Calculated properties

Q: What does r2SCAN meta-GGA give for RuNi4Cr (C2/m)?
A: The zz component of the Cr electric-field-gradient tensor in its principal axis system is 0.62 ×10²¹ V/m², the (V_xx − V_yy)/V_zz at the Cr site is 0.57, the Cr quadrupolar coupling constant C_Q (absolute value) is 2.24 MHz, the highest-frequency Cr NQR line is 1.18 MHz, the zz component of the Ru electric-field-gradient tensor in its principal axis system is -2.26 ×10²¹ V/m² and the (V_xx − V_yy)/V_zz at the Ru site is 0.73.

Task: estimate the r2SCAN meta-GGA result for Mg2NiCu4Zn (P4/mmm).
Answer: zz component of the Ni electric-field-gradient tensor in its principal axis system -2.05 ×10²¹ V/m², (V_xx − V_yy)/V_zz at the Ni site 0.00, Ni quadrupolar coupling constant C_Q (absolute value) 8.03 MHz, highest-frequency Ni NQR line 4.02 MHz, zz component of the Cu electric-field-gradient tensor in its principal axis system -2.17 ×10²¹ V/m² and (V_xx − V_yy)/V_zz at the Cu site 0.09

Task: estimate the r2SCAN meta-GGA result for MoPt6Cu (P4/mmm).
Answer: zz component of the Mo electric-field-gradient tensor in its principal axis system -1.62 ×10²¹ V/m², (V_xx − V_yy)/V_zz at the Mo site 0.00, Mo quadrupolar coupling constant C_Q (absolute value) 0.864 MHz, highest-frequency Mo NQR line 0.259 MHz, zz component of the Cu electric-field-gradient tensor in its principal axis system 0.57 ×10²¹ V/m² and (V_xx − V_yy)/V_zz at the Cu site 0.00

Task: estimate the r2SCAN+U+rVV10 result for TlMnCl3 (thallium manganese chloride) (Pnma).
Answer: zz component of the Tl electric-field-gradient tensor in its principal axis system -4.60 ×10²¹ V/m², (V_xx − V_yy)/V_zz at the Tl site 0.05, zz component of the Mn electric-field-gradient tensor in its principal axis system 1.67 ×10²¹ V/m², (V_xx − V_yy)/V_zz at the Mn site 0.90, Mn quadrupolar coupling constant C_Q (absolute value) 13.3 MHz and highest-frequency Mn NQR line 3.59 MHz

Q: What does r2SCAN+U+rVV10 give for V6MgO5F19 (P1)?
A: The zz component of the Mg electric-field-gradient tensor in its principal axis system is 0.78 ×10²¹ V/m², the (V_xx − V_yy)/V_zz at the Mg site is 0.93, the Mg quadrupolar coupling constant C_Q (absolute value) is 3.75 MHz and the highest-frequency Mg NQR line is 1.00 MHz.

Q: What does r2SCAN+rVV10 give for C12H14Cl8N2Sb2 (P-1)?
A: The zz component of the N electric-field-gradient tensor in its principal axis system is -1.79 ×10²¹ V/m², the (V_xx − V_yy)/V_zz at the N site is 0.07, the N quadrupolar coupling constant C_Q (absolute value) is 0.883 MHz, the highest-frequency N NQR line is 0.678 MHz, the zz component of the Sb electric-field-gradient tensor in its principal axis system is -14.2 ×10²¹ V/m² and the (V_xx − V_yy)/V_zz at the Sb site is 0.16.

Q: What does r2SCAN+rVV10 give for ZrY2Rb2Se6 (C2/m)?
A: The zz component of the Rb electric-field-gradient tensor in its principal axis system is -4.93 ×10²¹ V/m², the (V_xx − V_yy)/V_zz at the Rb site is 0.15, the Rb quadrupolar coupling constant C_Q (absolute value) is 15.9 MHz, the highest-frequency Rb NQR line is 7.98 MHz, the zz component of the Y electric-field-gradient tensor in its principal axis system is 0.83 ×10²¹ V/m² and the (V_xx − V_yy)/V_zz at the Y site is 0.25.

Q: What does r2SCAN+U give for FeP3O9 (iron(III) metaphosphate) (P2_12_12_1)?
A: The zz component of the Fe electric-field-gradient tensor in its principal axis system is 2.46 ×10²¹ V/m² and the (V_xx − V_yy)/V_zz at the Fe site is 0.65.

Q: What does r2SCAN meta-GGA give for Ni2Ta3Si (Fd-3m)?
A: The zz component of the Ta electric-field-gradient tensor in its principal axis system is -22.7 ×10²¹ V/m², the (V_xx − V_yy)/V_zz at the Ta site is 0.04, the Ta quadrupolar coupling constant C_Q (absolute value) is 1743 MHz, the highest-frequency Ta NQR line is 373 MHz, the zz component of the Ni electric-field-gradient tensor in its principal axis system is -0.85 ×10²¹ V/m² and the (V_xx − V_yy)/V_zz at the Ni site is 0.00.

Q: What does r2SCAN+U give for CrScCu2O4 (P-3m1)?
A: The zz component of the Cu electric-field-gradient tensor in its principal axis system is -8.32 ×10²¹ V/m², the (V_xx − V_yy)/V_zz at the Cu site is 0.00, the Cu quadrupolar coupling constant C_Q (absolute value) is 44.3 MHz, the highest-frequency Cu NQR line is 22.1 MHz, the zz component of the Sc electric-field-gradient tensor in its principal axis system is 2.48 ×10²¹ V/m² and the (V_xx − V_yy)/V_zz at the Sc site is 0.00.

Task: estimate the r2SCAN+U result for La3Ni2O7 (La327) (Cmcm).
Answer: zz component of the Ni electric-field-gradient tensor in its principal axis system 1.76 ×10²¹ V/m², (V_xx − V_yy)/V_zz at the Ni site 0.04, Ni quadrupolar coupling constant C_Q (absolute value) 6.88 MHz and highest-frequency Ni NQR line 3.44 MHz

Task: estimate the r2SCAN+rVV10 result for GaTeI (P2_1/c).
Answer: zz component of the I electric-field-gradient tensor in its principal axis system 57.1 ×10²¹ V/m², (V_xx − V_yy)/V_zz at the I site 0.09, I quadrupolar coupling constant C_Q (absolute value) 950 MHz and highest-frequency I NQR line 284 MHz

Q: What does r2SCAN meta-GGA give for ScCsH2As2O8 (P2_1/c)?
A: The zz component of the Cs electric-field-gradient tensor in its principal axis system is 6.20 ×10²¹ V/m², the (V_xx − V_yy)/V_zz at the Cs site is 0.63, the Cs quadrupolar coupling constant C_Q (absolute value) is 0.514 MHz, the highest-frequency Cs NQR line is 0.105 MHz, the zz component of the Sc electric-field-gradient tensor in its principal axis system is 1.32 ×10²¹ V/m² and the (V_xx − V_yy)/V_zz at the Sc site is 0.96.

Task: estimate the r2SCAN meta-GGA result for Ga7In12Mg (R-3).
Answer: zz component of the Mg electric-field-gradient tensor in its principal axis system 0.26 ×10²¹ V/m², (V_xx − V_yy)/V_zz at the Mg site 0.00, Mg quadrupolar coupling constant C_Q (absolute value) 1.25 MHz and highest-frequency Mg NQR line 0.376 MHz

Q: What does r2SCAN+U give for SnCoTeO6 (P-31c)?
A: The zz component of the Te electric-field-gradient tensor in its principal axis system is 4.10 ×10²¹ V/m², the (V_xx − V_yy)/V_zz at the Te site is 0.00, the zz component of the O electric-field-gradient tensor in its principal axis system is -11.6 ×10²¹ V/m², the (V_xx − V_yy)/V_zz at the O site is 0.75, the O quadrupolar coupling constant C_Q (absolute value) is 7.17 MHz and the highest-frequency O NQR line is 1.98 MHz.

Task: estimate the r2SCAN meta-GGA result for GdLi2IO6 (R-3).
Answer: zz component of the O electric-field-gradient tensor in its principal axis system 14.2 ×10²¹ V/m², (V_xx − V_yy)/V_zz at the O site 0.07, O quadrupolar coupling constant C_Q (absolute value) 8.79 MHz and highest-frequency O NQR line 2.63 MHz

Q: What does r2SCAN meta-GGA give for TaVO5 (Pnma)?
A: The zz component of the Ta electric-field-gradient tensor in its principal axis system is 2.88 ×10²¹ V/m², the (V_xx − V_yy)/V_zz at the Ta site is 0.58, the Ta quadrupolar coupling constant C_Q (absolute value) is 221 MHz, the highest-frequency Ta NQR line is 45.7 MHz, the zz component of the V electric-field-gradient tensor in its principal axis system is -0.81 ×10²¹ V/m² and the (V_xx − V_yy)/V_zz at the V site is 0.47.

Task: estimate the r2SCAN+rVV10 result for C2H13B11KNO (C2/m).
Answer: zz component of the K electric-field-gradient tensor in its principal axis system -2.41 ×10²¹ V/m², (V_xx − V_yy)/V_zz at the K site 0.37, K quadrupolar coupling constant C_Q (absolute value) 3.52 MHz, highest-frequency K NQR line 1.80 MHz, zz component of the O electric-field-gradient tensor in its principal axis system -13.2 ×10²¹ V/m² and (V_xx − V_yy)/V_zz at the O site 0.46

Q: What does r2SCAN meta-GGA give for GaZr4C2S (P-6m2)?
A: The zz component of the S electric-field-gradient tensor in its principal axis system is 2.87 ×10²¹ V/m², the (V_xx − V_yy)/V_zz at the S site is 0.00, the S quadrupolar coupling constant C_Q (absolute value) is 4.82 MHz and the highest-frequency S NQR line is 2.41 MHz.

Task: estimate the r2SCAN+rVV10 result for ReAg3Br2Cl6 (C2/m).
Answer: zz component of the Re electric-field-gradient tensor in its principal axis system -2.02 ×10²¹ V/m², (V_xx − V_yy)/V_zz at the Re site 0.98, Re quadrupolar coupling constant C_Q (absolute value) 94.8 MHz, highest-frequency Re NQR line 25.2 MHz, zz component of the Br electric-field-gradient tensor in its principal axis system -24.5 ×10²¹ V/m² and (V_xx − V_yy)/V_zz at the Br site 0.67

Task: estimate the r2SCAN meta-GGA result for SnNiCeH (Pnma).
Answer: zz component of the H electric-field-gradient tensor in its principal axis system 0.59 ×10²¹ V/m², (V_xx − V_yy)/V_zz at the H site 0.08, H quadrupolar coupling constant C_Q (absolute value) 0.041 MHz and highest-frequency H NQR line 0.031 MHz

Q: What does r2SCAN+U give for TiPaMnO6 (C2/c)?
A: The zz component of the Mn electric-field-gradient tensor in its principal axis system is -2.34 ×10²¹ V/m², the (V_xx − V_yy)/V_zz at the Mn site is 0.93, the Mn quadrupolar coupling constant C_Q (absolute value) is 18.6 MHz, the highest-frequency Mn NQR line is 4.99 MHz, the zz component of the Ti electric-field-gradient tensor in its principal axis system is 5.52 ×10²¹ V/m² and the (V_xx − V_yy)/V_zz at the Ti site is 0.37.

Q: What does r2SCAN meta-GGA give for MgAl2S4 (magnesium thioaluminate) (I-4)?
A: The zz component of the Mg electric-field-gradient tensor in its principal axis system is 0.81 ×10²¹ V/m², the (V_xx − V_yy)/V_zz at the Mg site is 0.00, the Mg quadrupolar coupling constant C_Q (absolute value) is 3.88 MHz, the highest-frequency Mg NQR line is 1.16 MHz, the zz component of the S electric-field-gradient tensor in its principal axis system is -6.69 ×10²¹ V/m² and the (V_xx − V_yy)/V_zz at the S site is 0.75.

Task: estimate the r2SCAN meta-GGA result for La3Ru2Cu4 (C2/m).
Answer: zz component of the Ru electric-field-gradient tensor in its principal axis system 3.53 ×10²¹ V/m², (V_xx − V_yy)/V_zz at the Ru site 0.24, Ru quadrupolar coupling constant C_Q (absolute value) 39.3 MHz and highest-frequency Ru NQR line 11.7 MHz